1. intermetallic V$_2$Al [I4/mmm, #139]: DFT-r2SCAN bulk modulus B$_0$ 126 GPa
2. intermetallic ZrRhIn$_5$ [P4/mmm, #123]: DFT-r2SCAN bulk modulus B$_0$ 94 GPa
3. Sc$_2$IrSi$_2$ (scandium iridium silicide) [P4/mbm, #127]: DFT-r2SCAN bulk modulus B$_0$ 151 GPa
4. Ag$_3$AsSe$_4$ [P$\bar{4}$3m, #215]: r²SCAN+rVV10 bulk modulus B$_0$ 55 GPa
5. Zr$_6$C$_2$N [P4$_2$/mnm, #136]: DFT-r2SCAN bulk modulus B$_0$ 168 GPa
6. Cd$_5$(AsO$_4$)$_3$Cl [P6$_3$/m, #176]: DFT-r2SCAN bulk modulus B$_0$ 95 GPa
7. intermetallic Y$_4$CoPd$_3$ [Pmm2, #25]: DFT-r2SCAN bulk modulus B$_0$ 81 GPa
8. Hf2TiNi4As4 [Pm]: DFT-r2SCAN bulk modulus B$_0$ 150 GPa